Calculated properties

r²SCAN+rVV10 predicts that a freestanding HfO2 membrane with (210) faces and 12 cation layers, derived from the antipolar orthorhombic Pbca polymorph (bare slab, Miller indices for a 10.0 × 5.2 × 5.0 Å cell) (remark: not checked against measurements) has a distance between cation planes 1 and 2, counting inward from the surface (average of top and bottom faces) of 1.274 Å, a distance between cation planes 2 and 3, counting inward from the surface (average of top and bottom faces) of 2.222 Å, a distance between cation planes 3 and 4, counting inward from the surface (average of top and bottom faces) of 1.478 Å, a distance between cation planes 4 and 5, counting inward from the surface (average of top and bottom faces) of 2.087 Å, a distance between cation planes 5 and 6, counting inward from the surface (average of top and bottom faces) of 1.535 Å and a distance between cation planes 6 and 7, counting inward from the surface (average of top and bottom faces) of 2.067 Å.
LAK on r²SCAN geometries gives an H atom (of a hydroxyl; nearest O at 0.970 and 2.40 Å; its O has In at 2.08 Å (which has 5 O), In at 2.19 Å (6 O)) at interstitial H (charge +1; as a hydroxyl; nearest metals In at 2.6 Å, In at 2.6 Å, Ga at 2.8 Å, In at 2.8 Å and In at 3.2 Å) in a-InGaO (In:Ga = 3:1) (remark: such values missed their lab check, which had only other elements; a learned potential made the glass; includes a lasting rearrangement of the glass) a quadrupolar coupling C_Q(²H) of 0.288 MHz and a quadrupolar asymmetry parameter ηQ of 0.02.
r²SCAN+rVV10 predicts that the reaction RuCp2 → C10H9Ru* + H* (by C-H scission; RuCp2 = bis(cyclopentadienyl)ruthenium) at a full inhibitor layer of ethanol (bound by EtOH → C2H5O* + ½ H2; 4.7 per nm²), less one molecule per cell, on bare Cu(111) (1.48 nm² cell) (remark: not checked against measurements; an unconfirmed saddle; the inhibitors move aside, over an unknown barrier) has a transition-state level, with the zero of energy at the separated reactants of 0.93 eV, an activation energy Ea referenced to the adsorbed state of 1.66 eV and a change in transition-state energy due to the inhibitor (inhibited − uninhibited, most favorable site on each) of 0.71 eV.
r²SCAN+rVV10 gives a C atom (in a molecule with no bond to the surface; bonded to H and 2 O) of intact adsorbed HCOOH on hydroxylated α-Al2O3(0001) slab carrying 15.3 bridging OH groups per square nanometer of surface (θ = 0.73 nm⁻²) a r(C-H) of 1.10 Å, a shortest C–O bond of 1.22 Å, a distance from C to its farthest bonded O neighbor of 1.30 Å and a perpendicular height above the outermost heavy atom of the adsorbate-free substrate of 3.1 Å.
rev-vdW-DF2 predicts that the reaction 51/13 Al3Ta(s) + Ta(N(CH3)2)5(g) → 22/13 Al4C3(s) + 5 AlN(s) + 64/13 TaC(s) + 15 H2(g) (remark: this method missed its lab check, putting depositions too far uphill) has a ZPE-uncorrected reaction energy (electronic energies only) of -13.67 eV, a Gibbs free energy of reaction at 200 °C and 1 bar partial pressure of each gas of -24.37 eV, a Gibbs free energy of reaction at 300 °C and 1 bar partial pressure of each gas of -25.89 eV and a Gibbs free energy of reaction at 400 °C and 1 bar partial pressure of each gas of -27.45 eV.
r2SCAN gives the Hg_Ga defect in wurtzite gallium(III) nitride (space group P63mc, #186) (total magnetic moment 1 μB for q = 0 and 0 μB for q = -1) (remark: from an extrapolated curve; such barriers missed their lab check, and real ones can be far lower) a classical barrier for hole capture at charge state -1 (configuration-coordinate diagram) of 0.02 eV and a Marcus barrier for hole capture in charge state -1 of 0.01 eV.
RPBE-D3//r²SCAN+rVV10 gives octafluorocyclobutane adsorbed on bare bixbyite Y2O3(111) (molecular adsorption, coverage 0.52 nm⁻²) (remark: not checked against measurements) an adsorption energy (negative if bound) of -0.33 eV.
r²SCAN-D4//PBE0-D3(BJ) gives the gas-phase reaction Ag(hfac)(PMe3) → Ag(hfac) + PMe3 (hfac: hexafluoroacetylacetonato) (remark: not checked against measurements) a DH_298 (bond dissociation enthalpy) of 189.4 kJ/mol.
ωB97X-D3(BJ) gives gaseous TeO(OH)⁻ (singlet, anion of: hydroxooxotellurium) a zero-point energy of 0.411 eV.
r²SCAN-D4//ωB97X-D3(BJ) predicts that the reaction MoO2Cl2(AsH3)(g) + e⁻ → MoO2Cl2⁻(g) + AsH3⁺(g) + e⁻ (remark: not checked against measurements) has a 0 K thermochemical limit for the reaction of 7.34 eV.
LAK on r²SCAN geometries predicts that an O atom (bonded to 3 In and 1 Zn at 2.09 to 2.23 Å) in InGaZnO4 in a low-density amorphous state at 4.75 g/cm³ (quenched structure 5, no defects) (remark: such values missed their lab check; a learned potential made the glass; the sign means little, as η is near 1) has a nuclear quadrupole coupling constant C_Q of ¹⁷O of -1.81 MHz.
HSE06 gives B on Si's site next to a vacancy of C in 4H-SiC (space group P63mc) (4H polytype, charge 0, spin 1/2, on the hexagonal site of C and the quasi-cubic site of Si, about Cs symmetry, nucleus: Si with 4 C at 1.88 Å, 3.04 Å from the atom with the most spin) (remark: the isotropic part lacks core polarization) a ²⁹Si Fermi contact term of -24.1 MHz and a b(²⁹Si) (A∥ = a + 2b) of -2.14 MHz.